Calculated properties

CaMgSi2O6 in the amorphous state, reaction Ca-O + HF → Ca-F + H-O of one molecule with one Ca-O bond, typical Ca–O bond of 2.43 Å, with 7 O around the attacked Ca and 1 Si plus 3 Ca on the leaving O, at angles of 105°, 110° and 117° to the bond, reactant complex by r2SCAN+rVV10 (remark: a learned potential made the glass; other bonds change too) -> distance between the attacked Ca and the leaving O 2.38 Å, separation between the Ca under attack and the incoming molecule's F 2.37 Å, separation of the migrating hydrogen from the molecule-derived fluorine 1.21 Å, leaving O–transferred H separation 3.94 Å